Simulation summary

InSe, sheet, +2.4% uniaxial strain in its plane, at right angles to a shortest lattice vector by DFT (PBEsol) (remark: doubtful) -> harmonic average of the effective mass of holes over crystal directions 2.956 mₑ